DFT results

Formula; Space group; Theory; Result
Mg2PdAu; Fm-3m; r2SCAN meta-GGA; "mean Bader charge (Mg) 1.60 e; mean Bader charge (Pd) -1.37 e; mean Bader charge (Au) -1.84 e"
Ra3In2O5Br2; I4/mmm; r2SCAN meta-GGA; "mean Bader charge (Ra) 1.59 e; mean Bader charge (In) 1.86 e; mean Bader charge (O) -1.39 e; mean Bader charge (Br) -0.78 e"
BaNiZnGa2; P4/mmm; r2SCAN meta-GGA; "mean Bader charge (Ba) 1.02 e; mean Bader charge (Ni) -0.62 e; mean Bader charge (Zn) -0.08 e; mean Bader charge (Ga) -0.16 e"
CaCr2Al10; P4/nmm; r2SCAN meta-GGA; "mean Bader charge (Ca) 1.33 e; mean Bader charge (Cr) -0.69 e; mean Bader charge (Al) 0.01 e"
Sb2(HPO3)3; P-1; r2SCAN meta-GGA; "mean Bader charge (Sb) 2.13 e; mean Bader charge (H) -0.57 e; mean Bader charge (P) 3.67 e; mean Bader charge (O) -1.51 e"
BaLa3S4; P63/mmc; r2SCAN+rVV10; "mean Bader charge (Ba) 1.30 e; mean Bader charge (La) 1.61 e; mean Bader charge (S) -1.54 e"
FeRuRh2; P4/mmm; r2SCAN meta-GGA; "mean Bader charge (Fe) 0.58 e; mean Bader charge (Ru) 0.16 e; mean Bader charge (Rh) -0.37 e"
RbNa2YI6; C2; r2SCAN+rVV10; "mean Bader charge (Rb) 0.81 e; mean Bader charge (Na) 0.87 e; mean Bader charge (Y) 1.99 e; mean Bader charge (I) -0.76 e"